Q: What does band alignment (HSE06, as a correction to r²SCAN+rVV10) give for the (010) surface of LaBi3O4I4 in Amm2?
A: The barrier height min(Φe, Φh) from InP at the HSE06 level is 0.53 eV, the ΔEc relative to InP (HSE06) is 0.53 eV and the HSE06 hole injection barrier from InP is 0.54 eV.

Task: estimate the r2SCAN result for H(i) in Sc2Ir3Si5 in C2/c, monoclinic.
Answer: binding energy Eb of one inserted H atom -0.38 eV, ΔV_rel(H_i) 4.5 Å3 and Δμ_tot of the cell upon incorporation of a single H atom 0.00 μ_B

Task: estimate the r²SCAN+rVV10 result for tetragonal bismuthyl chloride.
Answer: EST(h⁺) 0.14 eV and self-trapped hole (STH) level above Ev 0.68 eV

Q: What does r2SCAN give for LiMg2F5 in Pmn21?
A: The heat of formation is -3.65 eV atom⁻¹.